amorphous In-Ga-Zn oxide (In:Ga:Zn = 3:2:1), Ga atom (neighbours O at 1.80, 1.81, 1.82 and 1.84 Å; nearest metal Zn at 3.01 Å; 3.75 Å from the defect) at an O vacancy (charge +2; the missing O was bonded to 1 In and 2 Ga; nearest metals In at 2.2 Å, Ga at 2.4 Å, Ga at 3.2 Å, In at 3.7 Å and Ga at 3.8 Å) | HSE06 ΔSCF on r2SCAN geometries (remark: not checked against measurements; a learned potential made the glass; without the cell's charged background, about 0.2 eV higher per unit of positive charge) | ΔEB(Ga 2p) with respect to the pristine-film Ga average -0.08 eV